DFT results

Bi<sub>7</sub>Pt<sub>4</sub>Sb (R3)
functional: PBE
density of states within about 0.4 eV of the Fermi energy: 0.386 states/eV per atom
energy relative to the composition-weighted average of PtBi<sub>2</sub> and PtSb<sub>2</sub> in their Pa-3 forms: 4.983 meV atom⁻¹

ordered Na<sub>0.5</sub>Li<sub>0.5</sub>S (C2/m), (010)-oriented surface, 4.6 Å film
functional: PBEsol
surface formation energy: 0.39 J/m^2

AlGaInP<sub>3</sub> (P3m1), neutral antisite In on the Al sublattice (In<sub>Al</sub>), 24-atom cell, from the pure elements
functional: PET-OMat-S (machine-learned potential)
ΔE<sub>f</sub>: 0.80 eV

SnHfS<sub>4</sub> (P2/m), freestanding sheet, 1 layer
functional: HSEsol
calculated energy gap: 1.11 eV